Calculated properties

Calculations on MAX-phase InZr2N with DFT (PBEsol) yield a density of electronic states g(E) within roughly 0.2 eV on either side of the Fermi level of 0.410 states/eV per atom.
With DFT (PBEsol), we obtain for CoCuNaTeSe in P3m1, No. 156 an average volume per atom of 20.3 Å^3/atom.
Calculations on ScTeCl in Pmmn, No. 59 with optPBE-vdW yield a lowest q = 0 optical phonon frequency ν_opt (minus sign if imaginary) of 54.22 cm-1.
Calculations on FeMnPtPd2Ni3 in Pm (at 6 GPa) with HSE06 hybrid DFT (remark: doubtful: the cell isn't fully relaxed) yield a net magnetization of 1.38 Bohr magnetons per atom.
With DFT (PBEsol), we obtain for Al5InAs5Sb in Cm, No. 8 an average volume per atom of 24.7 Å^3/atom.
Calculations on Au2SO3 in P21/c, No. 14 with DFT (PBEsol) yield a ΔHf of -0.59 eV per atom.
Calculations on intermetallic LiMgPdPb in F-43m, No. 216 with r2SCAN meta-GGA yield a lowest q = 0 optical phonon frequency ν_opt (minus sign if imaginary) of 106.4 cm-1.
With r2SCAN meta-GGA, we obtain for intermetallic Y3FeIn5 in P-62m, No. 189 (remark: not the ground state; doubtful: the run may have ended in a false, metastable or unconverged electronic or spin state; without LO-TO splitting) a maximum zone-center phonon frequency (no LO-TO splitting) of 180 cm-1.